First-principles data

We ran r²SCAN on rhombohedral Cd1 Ga4 P4 S1 in R3m and found that its Ga–S nearest-neighbor distance is 2.30 Å, its Ga–P nearest-neighbor distance is 2.36 Å and its Cd–P nearest-neighbor distance is 2.50 Å.
We ran r²SCAN on Bi and Ti on each other's sites in Bi12TiO20 in I23 (charge: 0) and found that its E_f (close antisite pair) is 1.49 eV.
We ran r2SCAN with HSE06 band edges on a Re atom occupying a Si lattice site (Re_Si) in 3C-silicon carbide in F-43m and found that its unpaired electron number in the q = +3 state is 0.00, its unpaired electron number in the q = +2 state is 1, its unpaired electron number in the q = +1 state is 2 and its unpaired electron number in the q = 0 state is 1.
When S on F's site in Na3ScF6 in P21/c (site 4e at 0.25 0.71 0.42) is calculated with r2SCAN with HSE06 band edges (remark: further charges may be stable), the emission FWHM at 300 K for hole capture in charge state -1 is 0.78 eV.